{"compound": "AlB2-type YB₂", "method": "isotropic Eliashberg theory in r²SCAN", "r2SCAN-based critical temperature within the isotropic Migdal–Eliashberg formalism [K]": 0.9}